Calculated properties

Q: What does harmonic transition-state theory on optB88-vdW//rev-vdW-DF2 give for *MoBr₄ → *MoBr₃ + *Br on Mo(110) predosed with aluminum to 14.3 atoms nm⁻² (simulation cell of 1.12 nm² in the surface plane) (remark: the same calculation in rev-vdW-DF2 missed its lab check on clean surfaces' barriers; may be too fast, as any rise to the separated fragments isn't counted)?
A: The log10 of the reactive sticking coefficient at 300 °C is 0.0.